- clean GaAs(001)-β2(2×4), neutral Ge atom on Ga's site, 2.55 nm² cell: r2SCAN+rVV10 mean length of the Ge atom's bonds to the host (in the second atomic layer (a threefold site)) 2.47 Å, average bond length between a Ge atom in the sixth atomic layer and its host neighbors 2.54 Å